(110)-oriented cubic Li$_{2}$S surface, d$_{slab}$ = 10.1 Å; PBEsol; specific surface energy: 0.57 J/m²
(11-20)-oriented TlSbTe$_{2}$ surface (R-3m), d$_{slab}$ = 11.2 Å; r2SCAN (remark: doubtful: it includes the strain energy of another functional's geometry); specific surface energy: 0.35 J/m²
(010)-oriented RuVO$_{4}$ surface (P2$_{1}$/c), d$_{slab}$ = 9.5 Å; PBEsol; specific surface energy: 0.98 J/m²
(100)-oriented LiAgF$_{2}$ surface (Pmn2$_{1}$), d$_{slab}$ = 4.7 Å; PBE; specific surface energy: 0.30 J/m²
Pb2SSe (R-3m), (11-20) surface, 6.5 Å film; LDA (remark: doubtful: it includes the strain energy of another functional's geometry); specific surface energy: 0.77 J/m²
(100)-oriented CaPd$_{2}$As$_{2}$ surface (I4/mmm), d$_{slab}$ = 4.3 Å; LDA (remark: doubtful: it includes the strain energy of another functional's geometry); specific surface energy: 0.91 J/m²
(11-20)-oriented ZrSiC$_{2}$ surface (P3m1), d$_{slab}$ = 5.0 Å; LDA (remark: doubtful: it includes the strain energy of another functional's geometry); specific surface energy: 1.97 J/m²
(110)-oriented ordered Sn$_{0.5}$Ge$_{0.5}$Te surface (P4/mmm), d$_{slab}$ = 9.2 Å; PBEsol; specific surface energy: 0.28 J/m²